DFT results

| Formula | Space group | Theory | Result |
|---|---|---|---|
| CaRhIn5 | P4/mmm, no. 123 | r²SCAN | interband contribution to ε2 at 3 eV 11; interband contribution to ε2 at 5 eV 5.0 |
| YNi4In | Cmmm | r²SCAN | interband contribution to ε2 at 0.5 eV 89; interband contribution to ε2 at 0.75 eV 48; interband contribution to ε2 at 1 eV 38; interband contribution to ε2 at 1.25 eV 33; interband contribution to ε2 at 1.5 eV 25; interband contribution to ε2 at 2 eV 17 |
| LiHfPdIn | F-43m, no. 216 | r²SCAN | closest Hf–Pd contact distance 2.80 Å; closest Li–Hf contact distance 2.80 Å; closest Li–In contact distance 2.80 Å |
| Cu3TiSe4 | P-43m, no. 215 | r²SCAN | bare intraband plasma frequency ħω_p 2.16 eV; lowest bulk plasmon energy 0.86 eV; transparency window width above the plasmon energy 0.00 eV; solar absorptance of an opaque sample 74 %; fraction of daylight transmitted by a 10-nm-thick film 69 %; mean imaginary part of the interband dielectric function from 800 to 2500 nm 3.2 |